Simulation summary

BeCd₄SSe₄ [R3m] was studied in PET-OMat-S (machine-learned potential), where its G_VRH equals 16.48 GPa, its Young's modulus (Voigt–Reuss–Hill average) equals 44.45 GPa, its elastic tensor component C11 equals 67.50 GPa, its elastic tensor component C12 equals 37.33 GPa, its elastic tensor component C13 equals 34.45 GPa and its elastic tensor component C33 equals 95.98 GPa. AgGeInSTe₃ [P1] was studied in PBEsol (remark: doubtful), where its relative permittivity εr (electronic contribution, averaged over directions) equals 11.40 and its n_avg (long-wavelength limit, mean over directions) equals 3.377. AgCoS₂ [C2/m] was studied in HSE06, where its calculated bandgap equals 1.3 eV. Ge₂HfO₈Pb [Cmm2] was studied in PET-MAD-S 1.6 (machine-learned potential), where its K0 equals 205 GPa. Within HISS, Cr₂Hf [Fd3̄m] is found to have a wavenumber of the lowest-lying optical phonon at the Brillouin zone centre (negative if imaginary) of 175.6 1/cm. VPd2Ag [P4/mmm] was studied in LDA, where its elastic tensor component C13 equals 158.0 GPa, its elastic tensor component C33 equals 267.4 GPa, its elastic tensor component C44 equals 88.48 GPa, its Voigt-Reuss-Hill Poisson ratio ν_VRH equals 0.338, its longitudinal sound velocity vl (polycrystalline) equals 5.190 km s⁻¹ and its transverse wave speed cT in a polycrystalline solid equals 2.568 km s⁻¹. Within PET-OMat-S+D3(BJ) (machine-learned potential), ordered Mg₀.₅Zn₀.₅O [P3̄m1] (at 10 GPa) is found to have a volume per atom of 9 Å³/atom. Within r2SCAN, AgInSe₂ (silver indium diselenide) [R3̄m] (biaxially strained by +0.75% in the (112̄0) plane) is found to have a wavenumber of the lowest-lying optical phonon at the Brillouin zone centre (negative if imaginary) of 26.19 1/cm. InAlSb2 [R3m] (-0.8% uniaxial strain along [11-20]) was studied in PBEsol, where its wavenumber of the lowest-lying optical phonon at the Brillouin zone centre (negative if imaginary) equals 28.15 1/cm. Within PBEsol, tetragonal zircon BVO [I4₁/amd] is found to have a wavenumber of the lowest-lying optical phonon at the Brillouin zone centre (negative if imaginary) of 70.13 1/cm. Within r2SCAN, ordered Cs₂Te₀.₅Se₀.₅S₂ [Cm] is found to have a D_calc of 3.933 g/cm³, a mean nearest-neighbor separation of 2.812 angstrom, a lattice parameter along the a axis of 11.31 angstrom, a unit-cell parameter b of 7.842 angstrom, a unit-cell edge length c of 8.249 angstrom and a conventional unit-cell parameter β of 90.63 deg. Within PBEsol, CN₃Nb₂V₂ [P4mm] is found to have a ΔHf of -1.0 eV/atom.